First-principles data

With r²SCAN0, we obtain for Cs2Rb2Ag3AuS2Se2 (P1, triclinic) (remark: doubtful: it includes the strain energy of another functional's geometry) an alloy formation enthalpy from the Amm2 parent compounds CsRbAg2SSe and CsRbAu2SSe of -4.410 meV atom⁻¹.